Computed values

optB88-vdW//rev-vdW-DF2 predicts that the reaction SiH3N(CH3)2* → SiH2N(CH3)2* + H* on Si-terminated TaSi2(10-12) precovered with 7.9 CH3 per nm² (1.53 nm² cell) (remark: the same calculation in rev-vdW-DF2 missed its lab check on clean surfaces' barriers; the layer has a lower arrangement that the search missed; the surface itself rearranges; it binds differently on the clean surface) has a change in apparent activation energy relative to the clean surface, both measured from the gas phase of 1.81 eV. rev-vdW-DF2 gives the reaction Mo((CH3)3CN)2(N(CH3)2)2* → Mo((CH3)3CN)(N(CH3)2)2* + (CH3)3CN* on Mo(321) precovered with 5.4 Si per nm² (1.67 nm² cell) (remark: this method missed its lab check on clean surfaces' barriers; the clean surface's value is doubtful) a change in apparent activation energy relative to the clean surface, both measured from the gas phase of 2.35 eV. optB88-vdW//rev-vdW-DF2 predicts that the reaction SiH3CH3* → SiH2CH3* + H* on Si-terminated CoSi2(111) precovered with 9.9 Cl per nm² (1.12 nm² cell) (remark: the same calculation in rev-vdW-DF2 missed its lab check on clean surfaces' barriers; the layer has a lower arrangement that the search missed; the surface itself rearranges; the layer rearranges into a higher form than its reference, and a lower one may exist; may include a further rebuilding of the surface; it binds differently on the clean surface) has a change in apparent activation energy relative to the clean surface, both measured from the gas phase of 2.03 eV. optB88-vdW//rev-vdW-DF2 gives the reaction Rh(Me-amd)(CO)2* → Rh(CO)2* + Me-amd* on Rh(111) precovered with 23.5 B per nm² (1.57 nm² cell, Me-amd: N,N'-dimethylacetamidinate) (remark: the same calculation in rev-vdW-DF2 missed its lab check on clean surfaces' barriers; the layer has a lower arrangement that the search missed; the surface itself rearranges; the search may have missed a lower arrangement of the layer; DFT didn't follow the whole path; it binds differently on the clean surface) a change in apparent activation energy relative to the clean surface, both measured from the gas phase of 1.07 eV. rev-vdW-DF2 gives the reaction Ni(CH2CHCH2)(Cp)* → Ni(cyclo[CCHCHCHCH])(CH2CHCH2)* + H* on Ni-terminated δ-Ni2Si(100) (axes b < a < c) precovered with 4.8 I per nm² (1.05 nm² cell) (remark: this method missed its lab check on clean surfaces' barriers; the layer rearranges into a higher form than its reference, and a lower one may exist; it binds differently on the clean surface) a change in apparent activation energy relative to the clean surface, both measured from the gas phase of 2.49 eV. rev-vdW-DF2 predicts that the reaction Ru(CH2CHCH2)2(cod)* → Ru(CH2CHCH2)2* + cod* on Ru(0001) precovered with 7.5 O per nm² (1.59 nm² cell, cod: 1,5-cyclooctadiene) (remark: this method missed its lab check on clean surfaces' barriers; the clean surface's value is doubtful; it binds differently on the clean surface) has a change in apparent activation energy relative to the clean surface, both measured from the gas phase of 0.03 eV. rev-vdW-DF2 predicts that the reaction Nb(CH3)3Cl2* → Nb(CH3)3Cl* + Cl* on Si-terminated NbSi2(10-12) precovered with 7.8 Cl per nm² (1.53 nm² cell) (remark: this method missed its lab check on clean surfaces' barriers; the layer has a lower arrangement that the search missed; the surface itself rearranges; the layer rearranges into a higher form than its reference, and a lower one may exist; it binds differently on the clean surface) has a change in apparent activation energy relative to the clean surface, both measured from the gas phase of 4.33 eV. r²SCAN+rVV10//rev-vdW-DF2 predicts that the reaction SiHCl3* → SiHCl2* + Cl* on Ni/Si-terminated NiSi(111) precovered with 6.9 Cl per nm² (1.16 nm² cell) (remark: the same calculation in rev-vdW-DF2 missed its lab check on clean surfaces' barriers; the layer rearranges into a higher form than its reference, and a lower one may exist; the clean surface was searched harder than the layer; it binds differently on the clean surface) has a change in apparent activation energy relative to the clean surface, both measured from the gas phase of 1.41 eV. rev-vdW-DF2 predicts that the reaction WCl6* → WCl5* + Cl* on Si-terminated tetragonal WSi2(112) precovered with 4.8 I per nm² (1.24 nm² cell) (remark: this method missed its lab check on clean surfaces' barriers; the saddle has no imaginary mode on a rigid slab; the layer rearranges into a higher form than its reference, and a lower one may exist; it binds differently on the clean surface) has a change in apparent activation energy relative to the clean surface, both measured from the gas phase of 2.05 eV. RPBE//rev-vdW-DF2 gives the decomposition of CH₃CH₂OH* to CH₂CH₂OH* + H* over Ir(111) in the presence of coadsorbed cyclopentadienyl (Cp) at 1.9 nm⁻² (periodic surface cell of 1.61 square nanometres) (remark: the layer has a lower arrangement that the search missed; it binds differently on the clean surface; the clean surface's cell may differ in width) a change in apparent activation energy relative to the clean surface, both measured from the gas phase of 0.47 eV. optB88-vdW//rev-vdW-DF2 predicts that the reaction TiCpCl3* → TiCpCl2* + Cl* on Al-terminated γ-TiAl(110) precovered with 3.7 CH3CH(CH2)CH3 per nm² (periodic surface cell of 1.37 square nanometres) (remark: the same calculation in rev-vdW-DF2 missed its lab check on clean surfaces' barriers; the barrier may be too high, as the path starts above the reactants' lowest state; the surface itself rearranges; the layer rearranges into a higher form than its reference, and a lower one may exist; may include a further rebuilding of the surface; it binds differently on the clean surface; the clean surface's value is doubtful) has a change in apparent activation energy relative to the clean surface, both measured from the gas phase of 0.93 eV. rev-vdW-DF2 gives the reaction Cu(hfac)(cod)* → Cu(cyclo[CH2CH2CHCHCH2CHCHCH])(hfac)* + H* on Al-terminated θ-CuAl2(001) precovered with 21.9 Cu per nm² (1.83 nm² cell, cod: 1,5-cyclooctadiene, hfac: hexafluoroacetylacetonate) (remark: this method missed its lab check on clean surfaces' barriers; the barrier may be far too high, as the path may not begin at the reactant's lowest pose; counts from the reactant's rearranged layer; the top may be too high, as its layer is in a higher form than the reactant's; the layer is metastable; it binds differently on the clean surface) a change in apparent activation energy relative to the clean surface, both measured from the gas phase of 0.83 eV. RPBE//rev-vdW-DF2 gives the reaction SiCl* → Cl* + Si* on Ru/Si-terminated CsCl-type RuSi(110) precovered with 14.4 Si per nm² (0.97 nm² cell) (remark: the barrier may be too high, as the path starts above the reactants' lowest state; the saddle has no imaginary mode on a rigid slab; the surface itself rearranges) a change in apparent activation energy relative to the clean surface, both measured from the gas phase of 0.46 eV. rev-vdW-DF2 predicts that MoOCl₄* → MoCl₄* + O* on the Si-terminated tetragonal MoSi₂(112) surface with 6.5 CH₃/nm² preadsorbed (periodic surface cell of 1.24 square nanometres) (remark: this method missed its lab check on clean surfaces' barriers; the layer has a lower arrangement that the search missed; the saddle has no imaginary mode on a rigid slab; the surface itself rearranges; the layer rearranges into a higher form than its reference, and a lower one may exist; may include a further rebuilding of the surface; the clean surface's value is doubtful) has a change in apparent activation energy relative to the clean surface, both measured from the gas phase of 2.72 eV. RPBE//rev-vdW-DF2 gives the reaction Al(CH3CH(CH2)CH3)3* → Al(CH3CH(CH2)CH3)2* + CH3CH(CH2)CH3* on Al-terminated RuAl(100) precovered with 1.9 CH3CH(CH2)CH3 per nm² (periodic surface cell of 1.61 square nanometres) (remark: the clean surface was searched harder than the layer) a change in apparent activation energy relative to the clean surface, both measured from the gas phase of 1.18 eV. RPBE//rev-vdW-DF2 predicts that CoH(PF₃)₄* → Co(PF₃)₄* + H* on Cl-precovered Co/Si-terminated CoSi(100) (6.4 Cl/nm²) (periodic surface cell of 1.56 square nanometres) (remark: the clean surface's value is doubtful) has a change in apparent activation energy relative to the clean surface, both measured from the gas phase of 1.66 eV. RPBE//rev-vdW-DF2 gives the reaction Ti(CH3)Cl3* → TiCl3* + CH3* on Si-terminated C54-TiSi2(111) precovered with 8.8 CH3 per nm² (periodic surface cell of 1.36 square nanometres) (remark: the surface itself rearranges; the layer rearranges into a higher form than its reference, and a lower one may exist; may include a further rebuilding of the surface; only an estimate, as no saddle converged; it binds differently on the clean surface) a change in apparent activation energy relative to the clean surface, both measured from the gas phase of 3.11 eV. RPBE//rev-vdW-DF2 predicts that the reaction Al(CH3)3* → Al(CH3)2* + CH3* on Al/Ir-terminated IrAl(110) precovered with 9.8 F per nm² (1.02 nm² cell) (remark: the layer has a lower arrangement that the search missed; the surface itself rearranges; the layer rearranges into a higher form than its reference, and a lower one may exist; the search may have missed a lower arrangement of the layer; may include a further rebuilding of the surface; the clean surface was searched harder than the layer; an earlier saddle may be higher; the clean surface's value is doubtful; it binds differently on the clean surface) has a change in apparent activation energy relative to the clean surface, both measured from the gas phase of 0.00 eV. RPBE//rev-vdW-DF2 predicts that the reaction Al(C2H5)3* → Al(C2H5)2* + C2H5* on Al/Ni-terminated NiAl(110) precovered with 3.0 (EtCp) per nm² (periodic surface cell of 1.64 square nanometres) (remark: it binds differently on the clean surface; the clean surface's cell may differ in width) has a change in apparent activation energy relative to the clean surface, both measured from the gas phase of 1.07 eV. r²SCAN+rVV10//rev-vdW-DF2 predicts that the reaction H2* → 2 H* on Al-terminated Al3Ta(110) precovered with 6.5 I per nm² (1.4 nm² cell) (remark: the same calculation in rev-vdW-DF2 missed its lab check on clean surfaces' barriers; the layer has a lower arrangement that the search missed; the layer rearranges into a higher form than its reference, and a lower one may exist; the saddle is mainly another motion than the bond's breaking; it binds differently on the clean surface) has a change in apparent activation energy relative to the clean surface, both measured from the gas phase of -0.13 eV. RPBE//rev-vdW-DF2 predicts that the reaction SiH3N(CH3)2* → N(CH3)2* + SiH3* on Si-terminated MnP-type RhSi(011) (axes b < a < c) precovered with 7.6 Cl per nm² (1.58 nm² cell) has a change in apparent activation energy relative to the clean surface, both measured from the gas phase of 1.70 eV. rev-vdW-DF2 predicts that the reaction SiH4* + F* → SiH3* + HF* on Si-terminated IrSi(011) (axes b < a < c) precovered with 5.1 F per nm² (periodic surface cell of 1.57 square nanometres) (remark: this method missed its lab check on clean surfaces' barriers; the barrier may be too high, as the path starts above the reactants' lowest state; DFT didn't follow the whole path; the clean surface's value is doubtful) has a change in apparent activation energy relative to the clean surface, both measured from the gas phase of 0.43 eV. RPBE//rev-vdW-DF2 gives HCO* → CH* + O* on C-precovered, Si-terminated Mo₃Si(110) (11.1 C/nm²) (periodic surface cell of 1.35 square nanometres) (remark: the layer has a lower arrangement that the search missed; the surface itself rearranges; counts from the reactant's rearranged layer; may include a further rebuilding of the surface) a change in apparent activation energy relative to the clean surface, both measured from the gas phase of -0.18 eV.